HSE06 run on wurtzite GaN (P63mc), Zn on Ga's site next to Zn on Ga's site, charge -1, spin 1/2, about Cs symmetry, nucleus: Ga with 4 N at 1.92 to 1.96 Å, 3.69 Å from the atom with the most spin, mean of 2 alike (remark: the isotropic part lacks core polarization) finished: ⁶⁹Ga A-tensor eigenvalue of least magnitude = -17.6 MHz, ⁶⁹Ga A-tensor eigenvalue of intermediate magnitude = -18.6 MHz, ⁶⁹Ga A-tensor eigenvalue of largest magnitude = -19.0 MHz